Computed values

r2SCAN gives Ga7Sn6 (R-3m) an imaginary dielectric function ε2 (interband only) at 0.5 eV of 210, an imaginary dielectric function ε2 (interband only) at 0.75 eV of 158, an imaginary dielectric function ε2 (interband only) at 1 eV of 115, an imaginary dielectric function ε2 (interband only) at 1.25 eV of 72, an imaginary dielectric function ε2 (interband only) at 1.5 eV of 45 and an imaginary dielectric function ε2 (interband only) at 2 eV of 26.
r2SCAN gives MgHf2Zn6 (P6/mmm) a bulk resistivity times mean free path along the axis where the product is largest of 27.3 ×10⁻¹⁶ Ω m².
r2SCAN+U predicts that KTl2PuF6 (P-1) has a V/N of 21 Å³ per atom.
r2SCAN predicts that Ta4Mo3Fe (Pmmm) has a mean atoms-in-molecules (AIM) charge on Ta of 0.64 e, a mean atoms-in-molecules (AIM) charge on Mo of -0.60 e and a mean atoms-in-molecules (AIM) charge on Fe of -0.76 e.
r2SCAN predicts that β-Cs2SO4 has a density of states effective mass for electrons of 0.43 m_0, an effective DOS Nc (T = 300 K) of 7.1e+18 cm^-3, a splitting between the lowest and second-lowest conduction bands of 0.82 eV, an effective mass of holes of 12 m_0, an effective hole mass for density of states calculations of 15 m_0 and a valence-band effective DOS at 300 K of 1.4e+21 cm^-3.
r2SCAN gives YMg2Ni2 (I4/mmm) an imaginary dielectric function ε2 (interband only) at 0.5 eV of 70, an imaginary dielectric function ε2 (interband only) at 0.75 eV of 34, an imaginary dielectric function ε2 (interband only) at 1 eV of 25, an imaginary dielectric function ε2 (interband only) at 1.25 eV of 29, an imaginary dielectric function ε2 (interband only) at 1.5 eV of 24 and an imaginary dielectric function ε2 (interband only) at 2 eV of 17.
HSE06 gives Cu3SiO4 (I-42m) an effective mass of electrons of 2.40 m_0.
r2SCAN+U predicts that Ba2MnTeO6 (Fm-3m) has a Ba 5p PDOS per atom integrated over occupied states of 5.9, a centre of gravity of the occupied Ba 5p states with respect to the top of the valence band of -11.49 eV, a Mn 3d PDOS per atom integrated over occupied states of 5.2, a centre of gravity of the occupied Mn 3d states with respect to the top of the valence band of -2.64 eV, a Te 5s PDOS per atom integrated over occupied states of 0.7 and a centre of gravity of the occupied Te 5s states with respect to the top of the valence band of -10.30 eV.